Computed values

BaCdNi2 (space group R-3m, rhombohedral) | DFT-PBEsol | volume per atom 22.1 A^3/atom
BaCu2Ge2Y (space group P-3m1, trigonal) | DFT-HSE06 | electronic density of states near the Fermi level (within about 0.2 eV) 0.369 states/eV per atom
Ag2CdSnSe4 (space group I-42m) | SevenNet-l3i5 (machine-learned potential) | volume per atom 29.0 A^3/atom
Al4Co (space group I4/mmm, tetragonal), shear strain of +1.12% between the [110] and [001] directions | DFT-PBEsol | λep 0.327 | mean free path le of conduction electrons at room temperature 12.59 nm
MgNi2ScY (space group I-4m2, tetragonal), using the MgYScPt2 cell parameters | SevenNet-0 (machine-learned potential) | frequency of the lowest Γ-point optical mode (negative values denote imaginary frequencies) 23.40 cm^-1
Mg3O2Se (space group Cmc21, orthorhombic) | PET-OMAD-S+D3(BJ) (machine-learned potential) | lattice thermal conductivity (κxx + κyy + κzz)/3 at room temperature 7.543 W/(m·K) | isotropic average of the lattice thermal conductivity tensor at room temperature in the absence of isotopic disorder 7.749 W/(m·K)
Pb4S4SeSr (space group Imm2, orthorhombic) | DFT-HSE06 | reciprocal of the direction-averaged inverse hole effective mass 0.226 m_e | frequency of the highest optical mode at Γ in the computed cell 235.7 cm^-1 | enthalpy of mixing ΔH_mix from the Immm end members SrPb4Se5 and SrPb4S5 -0.366 meV atom⁻¹
Hg7S2Se3Te2 (space group R3m, rhombohedral), using the Cd7S2Se3Te2 cell parameters | HSE12s | calculated band gap 0.00 eV
V5Si (space group Cmmm), at 3 GPa | DFT-PBEsol | volume per atom 12.6 A^3/atom
As2W (space group C2/m, monoclinic), uniaxial [010] strain of +3% | DFT-r2SCAN | calculated band gap 0.00 eV
ordered AlSBr0.25Cl0.25I0.5 (space group P1, triclinic) | r2SCAN+D3(BJ) | calculated smallest valence-to-conduction band gap at the same k-point 2.303 eV
KNaBa2Br6 (space group R3), -1.5% biaxial strain in the (0001) plane | DFT-PBEsol | energy relative to the unstrained structure 1.123 meV atom⁻¹ | average in-plane stress (σxx + σyy)/2 (tensile > 0) -0.309 GPa